According to r²SCAN, the AlGa2Zr6 (10-10) surface [P-62m] (19.5 Å slab) has a surface energy σ of 1.90 J/m^2.

According to r2SCAN+D3(BJ)-ATM, the zircon lutetium vanadate (100) surface (3.5 Å slab) (remark: doubtful: it includes the strain energy of another functional's geometry) has a surface energy σ of 0.88 J/m^2.

According to HSE03, the NiPt3 (11-20) surface [R-3m] (6.8 Å slab) (remark: doubtful: it includes the strain energy of another functional's geometry) has a surface energy σ of 2.08 J/m^2.

At the r²SCAN level, the (001) surface of dilead trioxide (Pb2O3) [Pnma] (5.9 Å slab) shows a surface energy σ of 0.39 J/m^2.

At the r²SCAN level, the AlSiP3 (100) surface [Pnma] (8.8 Å slab) (remark: doubtful: the cells may differ in a second way, such as a distortion that only some of them made, so their differences needn't come from the stated change) shows a surface energy σ of 0.79 J/m^2.

According to GGA-PBEsol, the Ru5Nb (100) surface [Cmmm] (5.7 Å slab) has a surface energy σ of 3.39 J/m^2.

According to r²SCAN, the TiWNb2O8 (010) surface [Cmmm] (10.3 Å slab) has a surface energy σ of 1.13 J/m^2.

At the r2SCAN+rVV10 level, the RuCoP2 (001) surface [P2_1/m] (5.8 Å slab) shows a surface energy σ of 2.07 J/m^2.

At the TM level, the FeReP (010) surface [Pnma] (7.5 Å slab) (remark: doubtful: it includes the strain energy of another functional's geometry) shows a surface energy σ of 3.30 J/m^2.

At the r²SCAN level, the TiCdNa2O4 (100) surface [I-4] (5.1 Å slab) shows a surface energy σ of 0.78 J/m^2.

According to vdW-DF2, the PtRu2Ti3 (110) surface [P4/mmm] (6.6 Å slab) (remark: doubtful: it includes the strain energy of another functional's geometry) has a surface energy σ of 1.49 J/m^2.

At the PBEsol+SOC level, the L12 InPt3 (111) surface [Pm-3m] (11.5 Å slab) (remark: doubtful: it includes the strain energy of another functional's geometry) shows a surface energy σ of 1.56 J/m^2.

At the r2SCAN+SOC level, the AlRuMo (110) surface [I4mm] (6.2 Å slab) shows a surface energy σ of 2.56 J/m^2.

According to r2SCAN+rVV10, the Ga3NiY3Si2 (10-10) surface [P-62m] (17.6 Å slab) has a surface energy σ of 1.28 J/m^2.

At the GGA-PBEsol level, the corundum-type diindium trisulfide (10-10) surface (3.8 Å slab) shows a surface energy σ of 0.24 J/m^2.

According to mBEEF, the Cd5SSe2Te2 (010) surface [Cm] (4.4 Å slab) (remark: doubtful: it includes the strain energy of another functional's geometry) has a surface energy σ of 0.21 J/m^2.